First-principles data

| formula | system | theory | lowest optical-branch frequency at the BZ center (negative for an imaginary mode) [cm⁻¹] |
|---|---|---|---|
| MoReS4 | sheet, +1.6% biaxial strain in its plane | r2SCAN meta-GGA | 139.0 |